Calculated properties

a-SiO<sub>2</sub> (4.1 OH/nm²), reaction O-H* + Co(iPr-amd)2 → O-Co(iPr-amd)* + HiPr-amd (Co(iPr-amd)2 = bis(N,N'-diisopropylacetamidinato)cobalt), in-plane cell area 1.45 nm² by optB88-vdW//r2SCAN+rVV10 (remark: not checked against measurements; its electronic state is in doubt; one patch of a glass that a learned potential made; the slab has a lower form) → reaction energy to the fully separated products, referenced to the separated reactants -0.62 eV
NH<sub>2</sub>- and H-passivated Si(100)-(2×1) with one of each on every dimer and the NH<sub>2</sub> groups lined up on a single side of the row, reaction Si-H* + Hf(NEtMe)4 → Si-Hf(NEtMe)3* + HNEtMe (Hf(NEtMe)4 = tetrakis(ethylmethylamido)hafnium), in-plane cell area 1.18 nm² by HSE06-D3(BJ)//r2SCAN+rVV10 (remark: not checked against measurements) → reaction energy from the separated reactants to the adsorbed products -0.50 eV, reaction energy to the fully separated products, referenced to the separated reactants -0.22 eV, net reaction energy with reactants and products at infinite separation and the surface annealed -0.63 eV, by-product desorption energy 0.29 eV